DFT results

crystal & symmetry & system & theory & remark & substitution energy E_sub [eV] \\
\hline
GaAl7Sb8 & P3m1 & Sn substituting for Al (site 3 of 7), 1 in 21 & BEEF-vdW & doubtful: it includes the strain energy of another functional's geometry & 0.90 \\
Al2Sc6CO & Fm-3m, no. 225 & Si at the Al position (SiAl), 1 of 8 replaced & PET-OMat-S (machine-learned potential) & - & -0.23 \\
Nb5Si3 & Fmmm, no. 69 & Ti at the Nb position (TiNb) (11-fold site), 1 of 20 replaced & hybrid DFT (HSE06) & doubtful: it includes the strain energy of another functional's geometry & -0.21 \\
Na2CoS2 & Ibam & As substituting for S, 1 in 12 & PET-OMat-S (machine-learned potential) & - & 1.35 \\